Compound  Space group  Functional  Average volume per atom [Å³ per atom]
Cs2InH5  P4/mmm  vdW-DF3-opt1  21